Computed values

The (001) surface of Fe (space group #225) (18.7 Å thick) was studied in GGA-PBE (remark: doubtful), where its density of states within about 0.2 eV of the Fermi level equals 1.800 states/eV per atom.